{"compound": "fergusonite LuNbO4", "space_group": "C2/c", "system": "Ge substituting for Nb, 1 in 4", "method": "r2SCAN+D3(BJ)-ATM", "net spin magnetization integrated over the cell [Bohr magnetons]": 1, "largest atomic spin magnetic moment [Bohr magnetons]": 0.192}
{"compound": "cubic Ca2AuAg", "space_group": "Fm-3m", "system": "palladium replacing gold, sublattice concentration 1/8", "method": "rMS-RPBEl", "N(E) within ~0.4 eV of EF [states/eV per atom]": 0.591}
{"compound": "orthorhombic Ag2SnSTe2", "space_group": "Cmc21", "method": "PET-OMat-S (machine-learned potential)", "volume [Å3/atom]": 30.9}
{"compound": "ordered HfS0.5Se1.5", "system": "two-dimensional (2D) nanosheet", "method": "DFT (PBEsol)", "ionization potential [eV]": 5.58}
{"compound": "Sc6AgTe2", "space_group": "P-62m", "system": "neutral Ag-on-Te antisite, 27-atom cell, from the pure elements", "method": "DFT (r2SCAN)", "formation enthalpy [eV]": 2.91}
{"compound": "Hf2GeN", "space_group": "P63/mmc", "system": "(11-20) surface, 6.4 Å film", "method": "DFT (r2SCAN)", "remark": "doubtful", "N(E) within ~0.2 eV of EF [states/eV per atom]": 0.557}
{"compound": "hexagonal PdGaO2", "space_group": "P63/mmc", "system": "neutral palladium vacancy, 32-atom simulation cell", "method": "MS-PBEl", "N(E) within ~0.4 eV of EF [states/eV per atom]": 0.244}
{"compound": "hexagonal Ca3NiIn3Ge2", "space_group": "P-62m", "method": "DFT (PBEsol)", "N(E) within ~0.2 eV of EF [states/eV per atom]": 0.277, "modulus of rigidity (Hill average) [GPa]": 42.05, "Hill Young's modulus EH [GPa]": 102.7, "stiffness matrix element C11 [GPa]": 111.5, "stiffness matrix element C12 [GPa]": 34.75, "stiffness matrix element C13 [GPa]": 40.54}